DFT results

compound & case & theory & remark & result \\
\hline
hydroxylated (-111) surface of monoclinic HfO$_2$ with 2.3 terminal and 2.3 bridging OH groups per nm² & Cl atom (bonded to Si; accepting an H bond from O) of intact adsorbed SiCl4, surface coverage 0.76 nm⁻² & r2SCAN on r2SCAN+rVV10 geometries & at best metastable, as a reacted form is lower & ground-state q$_{Bader}$(Cl) -0.74 e; Q$_{Bader}$ of Cl (final state, incl. core-hole charge) 0.01 e; Bader electron gain ΔN of the adsorbate in response to core ionization (overestimates the transferred charge) 0.14 \\
dried amorphous SiO2, with strained, exposed Si and 1.4 free OH per nm² & Cl atom (bonded to Mo; Cl-Mo 2.24 Å) of intact adsorbed MoOCl4, coverage 0.69 per nm² & r2SCAN on r2SCAN+rVV10 geometries & one small patch, and a learned potential made the glass; the surface is metastable, as it has a lower form; at best metastable, as a reacted form is lower & ground-state q$_{Bader}$(Cl) -0.37 e \\
(2×1)-reconstructed Si(100) surface with one Si–OH and one Si–H per dimer, all Si–OH on the same side of the row & Cl atom (bonded to Mo; one of 2 alike) of intact adsorbed MoO2Cl2, surface coverage 0.85 nm⁻² & r2SCAN on r2SCAN+rVV10 geometries & at best metastable, as a reacted form is lower; less sure, as electrons probably drifted into a level that the hole pulls down & Q$_{Bader}$ of Cl (final state, incl. core-hole charge) 0.10 e; Bader electron gain ΔN of the adsorbate in response to core ionization (overestimates the transferred charge) 0.26 \\
clean Cu(111) & Cl atom (bonded to Si, and to Cu of the surface) of intact adsorbed SiMe3Cl, surface coverage 1.14 nm⁻² & r2SCAN on r2SCAN+rVV10 geometries & - & ground-state q$_{Bader}$(Cl) -0.77 e \\
Ir(111), with a quarter layer of O in fcc hollows (2×2) & Cl atom (bonded to Al, and to Ir of the surface) of intact adsorbed AlCl3, coverage 0.98 per nm² & r2SCAN on r2SCAN+rVV10 geometries & - & ground-state q$_{Bader}$(Cl) -0.61 e; Q$_{Bader}$ of Cl (final state, incl. core-hole charge) -0.04 e; Bader electron gain ΔN of the adsorbate in response to core ionization (overestimates the transferred charge) 0.41 \\
bare Mo(110) & Cl atom (in Cl4Mo; bonded to Mo, and to 3 Mo of the surface; one of 2 alike) of the adsorbed product of the step MoCl5 → MoCl4* + Cl*, coverage 0.89 per nm² & r2SCAN on r2SCAN+rVV10 geometries & the product may have lower forms & ground-state q$_{Bader}$(Cl) -0.64 e; Q$_{Bader}$ of Cl (final state, incl. core-hole charge) -0.10 e; Bader electron gain ΔN of the adsorbate in response to core ionization (overestimates the transferred charge) 0.62; initial-state Cl 2p3/2 CLS range over like atoms (max − min) 0.07 eV \\
Al$_2$O$_3$(0001) (α phase, clean surface) & Cl atom (bonded to Zr) of intact adsorbed ZrCl4, surface coverage 0.73 nm⁻² & r2SCAN on r2SCAN+rVV10 geometries & - & ground-state q$_{Bader}$(Cl) -0.62 e; Q$_{Bader}$ of Cl (final state, incl. core-hole charge) 0.06 e; Bader electron gain ΔN of the adsorbate in response to core ionization (overestimates the transferred charge) 0.21 \\
clean a-InGaZnO$_4$ slab & Cl atom (bonded to Si, and to Zn of the surface) of intact adsorbed Si2Cl6, surface coverage 0.86 nm⁻² & r2SCAN on r2SCAN+rVV10 geometries & one small patch, and a learned potential made the glass; at best metastable, as a reacted form is lower & ground-state q$_{Bader}$(Cl) -0.70 e; Q$_{Bader}$ of Cl (final state, incl. core-hole charge) -0.03 e; Bader electron gain ΔN of the adsorbate in response to core ionization (overestimates the transferred charge) 0.18 \\
clean NiSi(010) surface (indexed in Pnma with b as the shortest axis) & Cl atom (bonded to Si of the surface) of reacted BCl3 (split into BCl2 (on Ni and Si) and Cl (on Si)), surface coverage 0.89 nm⁻² & r2SCAN on r2SCAN+rVV10 geometries & the thin slab distorts; the surface is metastable, as it has a lower form; other products may be lower & ground-state q$_{Bader}$(Cl) -0.75 e; Q$_{Bader}$ of Cl (final state, incl. core-hole charge) -0.08 e; Bader electron gain ΔN of the adsorbate in response to core ionization (overestimates the transferred charge) 0.43 \\
bare CoSi2(111), ending in a Si-Co-Si trilayer & Cl atom (bonded to Al, and to Si of the surface; one of 2 alike) of intact adsorbed AlCl3, coverage 0.91 per nm² & r2SCAN on r2SCAN+rVV10 geometries & - & ground-state q$_{Bader}$(Cl) -0.77 e; Q$_{Bader}$ of Cl (final state, incl. core-hole charge) -0.10 e; Bader electron gain ΔN of the adsorbate in response to core ionization (overestimates the transferred charge) 0.45 \\
β-Si3N4(0001) with 6.0 NH2 and 6.0 NH per nm² & Cl atom (bonded to Ta) of intact adsorbed TaCl5, coverage 0.67 per nm² & r2SCAN on r2SCAN+rVV10 geometries & a bond of the surface opens & ground-state q$_{Bader}$(Cl) -0.57 e; Q$_{Bader}$ of Cl (final state, incl. core-hole charge) 0.07 e; Bader electron gain ΔN of the adsorbate in response to core ionization (overestimates the transferred charge) 0.26 \\
bare Ru(0001) & Cl atom (in Cl2Ti; bonded to Ti, and to Ru of the surface; one of 2 alike) of the adsorbed product of the step TiCl3* → TiCl2* + Cl* (earlier: TiCl4 dissociates at its bond to Cl), coverage 0.99 per nm² & r2SCAN on r2SCAN+rVV10 geometries & the product may have lower forms & ground-state q$_{Bader}$(Cl) -0.61 e; Q$_{Bader}$ of Cl (final state, incl. core-hole charge) -0.04 e; Bader electron gain ΔN of the adsorbate in response to core ionization (overestimates the transferred charge) 0.65 \\
clean Rh(111) & Cl atom (in AlCl2; bonded to Al, and to Rh of the surface) of the adsorbed product of the step AlCl3 → AlCl2* + Cl*, surface coverage 1.01 nm⁻² & r2SCAN on r2SCAN+rVV10 geometries & the product may have lower forms & ground-state q$_{Bader}$(Cl) -0.67 e; Q$_{Bader}$ of Cl (final state, incl. core-hole charge) -0.08 e; Bader electron gain ΔN of the adsorbate in response to core ionization (overestimates the transferred charge) 0.56 \\
pristine RuAl (110) facet & Cl atom (bonded to Al and 2 Ru of the surface) of reacted MoOCl4 (split into Cl3MoO (on Al and Ru) and Cl (on Al and Ru)), surface coverage 1.00 nm⁻² & r2SCAN on r2SCAN+rVV10 geometries & other products may be lower & ground-state q$_{Bader}$(Cl) -0.62 e; Q$_{Bader}$ of Cl (final state, incl. core-hole charge) -0.10 e; Bader electron gain ΔN of the adsorbate in response to core ionization (overestimates the transferred charge) 0.57 \\
clean Co(0001) & Cl atom (bonded to 3 Co of the surface; one of 2 alike) of reacted SiCl4 (split into Cl2Si (on Co) and 2 × Cl (on Co)), surface coverage 1.19 nm⁻² & r2SCAN on r2SCAN+rVV10 geometries & other products may be lower & ground-state q$_{Bader}$(Cl) -0.53 e; Q$_{Bader}$ of Cl (final state, incl. core-hole charge) -0.04 e; Bader electron gain ΔN of the adsorbate in response to core ionization (overestimates the transferred charge) 0.60; initial-state Cl 2p3/2 CLS range over like atoms (max − min) 0.10 eV \\